DFT results

O6 Rh1 Ta1 V1 in P4_2nm, #102 / r²SCAN+U / density: 7.42 g/cm³ / E_compound − E_competing phases: 7 meV per atom
Al1 B4 Ta1 in P6/mmm, #191 / DFT-r2SCAN / density: 7.89 g/cm³ / E_compound − E_competing phases: 46 meV per atom / atomization energy per atom: 6.43 eV per atom / density of states at the Fermi energy: 0.12 per eV per atom